crystal  symmetry  method  result
Lu2O2(SO4)  I-42m  r²SCAN  enthalpy of formation -2.84 eV per atom
thorium iridium germanide (ThIrGe3)  I4mm  r²SCAN  volume per atom 19.6 Å3/atom
RbSiHS  P2_1/m  r²SCAN+rVV10  crystallographic density Dx 2.66 g/cm³; ΔE vs. competing phases 29 meV/atom; cohesive energy (E_coh) 3.52 eV per atom
MoS2: monolayer MoS2 with 1 H added and 3 Mo removed, structure 7ebf5e  -  Ours   (PBEsol)  energy relative to the initial configuration -1.87 eV